Simulation summary

Within MACE-MPA-0 (machine-learned potential), Al₂In₃P₂As₃ in R3m is found to have a compression modulus of 67 GPa.
Within MACE-MPA-0 (machine-learned potential), Ni₄MoNbSi₆ in Pm (remark: doubtful: it relaxed to a cell whose proportions differ from the given one's by over 8%) is found to have a compression modulus of 162 GPa.